isolated system of one neutral potassium atom and one neutral antimony atom, head-on approach along the lowest potential curve found, at the stated c.m. energy
functional: scalar-relativistic PBE0
remark: not checked against measurements
internuclear separation at closest approach for E = 1000 eV: 0.601 Å
internuclear separation at closest approach for E = 3000 eV: 0.407 Å

GeCl4 adsorption complex on clean W(110), coverage 0.88 per nm², reacted: split into GeCl (on W) and 3 × Cl (on W), 3 Ge-Cl bonds opened
functional: rev-vdW-DF2
remark: the same calculation in r2SCAN+rVV10 missed its lab check
reactive adsorption energy relative to the gas-phase molecule (negative = exothermic): -6.51 eV

loss of F⁻ from NbF4(NCO) on gas-phase electron attachment to leave neutral NbF3(NCO)
functional: B2GP-PLYP-D3(BJ)//ωB97X-D3(BJ)
remark: not checked against measurements
E_th (thermochemical, 0 K): 1.86 eV

ZnO (space group P6_3mc) doped with 8.8×10²⁰ cm⁻³ of Al replacing 2.08% of the Zn atoms, periodic dopants in charge state q = 0, undoped lattice parameters from r2SCAN, w/o SOC
functional: HSE06 on r2SCAN geometries
remark: not checked against measurements
penetration of the Fermi level into the conduction band of the impurity-free host with as many electrons in a uniform positive background: 1.038 eV

the second transition state in the aqueous cleavage of the Al-O bond of AlF2(H2O)-OAl(OH)2(H2O) (a cluster model of Al2O3) by HF, 3 further explicit waters, etchant at 1 mol/L, a path on which the metal first binds the new group; at this point: Al-O breaks
functional: B3LYP-D4/C-PCM
distance between the central Al and the leaving O: 2.713 Å
magnitude of the unstable-mode frequency: 105 1/cm

uncovered (111) face of copper, band of the bend of CH bonded to two C (the 5th highest in wavenumber of 8 such; 2 modes per cell) at the reacting site after the step aniline → NHPh* + H* (aniline dissociates at a bond to H), 0.9 nm² supercell
functional: PBEsol
remark: not checked against measurements; the product may have lower forms
I_IR per cell (E ⊥ surface): 0.2 km/mol

structurally rearranged NH2- and NH-functionalized amorphous Si3N4 that has adsorbed 6.9 HF molecules per square nanometer, surface unit cell of 1.16 nm²
functional: rev-vdW-DF2//r2SCAN+rVV10
remark: a rebuilt layer, which a real surface needn't reach; one patch of a glass that a learned potential made
vacuum level shift relative to the unmodified surface, referenced to the electrostatic potential deep in the slab: 0.48 eV

monoclinic O2Zr (P21/c), defect pair of the F interstitial and the H interstitial, charge -1, spin 1/2, about C1 symmetry, nucleus: H with 1 O at 0.97 Å and 1 Zr at 2.43 Å, part of the defect, 2.43 Å from the atom with the most spin
functional: HSE06
remark: this charge is never the stable one
¹H Fermi contact coupling: 10.1 MHz
¹H dipolar hyperfine coupling T (A∥ = a_iso + 2T): 2.35 MHz
net spin within the atom's Voronoi cell: 0.013 electrons
s-projected spin magnetization within the atom's PAW sphere: 0.002 electrons

bixbyite In2O3 (Ia-3), K on In's site, S6-symmetric In site, charge -2, no free-carrier scattering
functional: HSE06 (partly with r2SCAN force constants) + T-matrix and Boltzmann transport
remark: the same calculation in r2SCAN missed its lab check on dopants that give free carriers; the defect's scattering is probably a little low
κ_ph (T = 300 K, n_def = 1 × 10¹⁷ cm⁻³): 12.8 W m-1 K-1
phonon thermal conductivity at 300 K and a defect density of 1 × 10¹⁸ cm⁻³: 12.7 W m-1 K-1
lattice thermal conductivity at 300 K for a defect concentration of 1 × 10¹⁹ cm⁻³: 12.6 W m-1 K-1
phonon thermal conductivity at 300 K and a defect density of 1 × 10²⁰ cm⁻³: 11.4 W m-1 K-1
lattice thermal conductivity κ_L (300 K, 1e21 defects/cm³): 7.60 W m-1 K-1

h-BN-like GaN with 16.7% Sc substitution on the cation sublattice, layers constrained to be planar, epitaxial constraint: wurtzite-phase (0001), biaxial strain -1%, single quasirandom configuration, Ga40Sc8N48
functional: r2SCAN+rVV10
Bader charge of Ga (average): 1.69 e
Bader charge of Sc (average): 1.89 e
Bader charge of N (average): -1.72 e

dissociative (e,2e) reaction of gas-phase GeH2Br2 leading to neutral GeHBr2 and the H⁺ ion
functional: ωB97M-V//ωB97X-D3(BJ)
remark: not checked against measurements
E_th (thermochemical, 0 K): 16.75 eV

amorphous InGaZnO4, Ga atom (bonded to 4 O; 3.45 Å from the defect) at an O vacancy (charge +2; the missing O was bonded to 3 In and 1 Ga; nearest metals Ga at 2.2 Å, In at 2.2 Å, In at 2.3 Å, In at 2.6 Å and Ga at 3.4 Å)
functional: HSE06 on r2SCAN geometries
remark: such values missed their lab check; a learned potential made the glass
C_Q(⁷¹Ga): 15.4 MHz

O vacancy with two H inside, in amorphous InGaZnO (cation ratio In:Ga:Zn = 3:1:1)
functional: HSE06
remark: a learned potential made the glass; not checked against measurements
standard deviation among sites of the energy per H to fill the vacancy from gaseous H2, empty vacancy at q = 0, filled vacancy at q = 0, Fermi level at the conduction band edge: 0.19 eV
standard deviation among sites of the energy per H to fill the vacancy from gaseous H2, empty vacancy at q = +2, filled vacancy at q = 0, Fermi level at the conduction band edge: 0.38 eV

dissociation step *SiClCH3 → *CH3 + *SiCl on the (0001) facet of Co
functional: r2SCAN+rVV10//rev-vdW-DF2
remark: not checked against measurements
reaction energy at infinite separation of the adsorbed species: 0.26 eV

[In(HCO3)(OH)(H2O)4]+ in aqueous media, octahedral, singlet, ligand bound by 1 O, protonated at O; ligand, in any protonation state: carbonate
functional: ωB97M-V/SMD//B3LYP-D4 with no outer waters
IAO charge on In: 1.65 e
intrinsic atomic orbital charge on the carbonate ligand: -0.63 e
intrinsic atomic orbital (IAO) charge of the hydroxo ligand: -0.61 e
mean net charge per inner-sphere water molecule in the intrinsic atomic orbital basis: 0.15 e
q_IAO(most positive H): 0.440 e

AlNi (Pm-3m), Al-rich by 0.2 at.%
functional: PBEsol + dilute-defect thermodynamics
remark: the same calculation in r2SCAN missed its lab check on diffusion in compounds
effective activation energy for Al vacancy-mediated diffusion at 300 °C (formation + migration): 3.89 eV
effective activation energy for Ni vacancy-mediated diffusion at 300 °C (formation + migration): 2.67 eV
effective activation energy for diffusion via the Al antisite-vacancy pair at 300 °C (formation + migration): 3.00 eV
effective activation energy for diffusion via the Ni antisite-vacancy pair at 300 °C (formation + migration): 5.86 eV
Q_eff (300 °C, Ni interstitial, formation + migration): 4.76 eV